GdYO2 (space group P63/mmc), interstitial Br
functional: r2SCAN
ΔM_tot of the cell on adding one Br atom: 0.70 Bohr magnetons

SrPr4Sn15 (space group P4/mmm), bromine interstitial defect
functional: r2SCAN
remark: 4f moments left out
ΔM_tot of the cell on adding one Br atom: 0.00 Bohr magnetons